Computed values

Compound & System & Theory & Remark & Segregation energy from the same sort of site in bulk CuAl2 (negative if bound) (most stable site) [eV] \\
\hline
W substituting for Cu at the Σ5 (310)[001] symmetric tilt grain boundary in θ-CuAl2 & GB solute coverage = 1.1 atoms nm⁻² & DFT (PBEsol) & not checked against measurements; may include another fault beside the boundary & -0.05 \\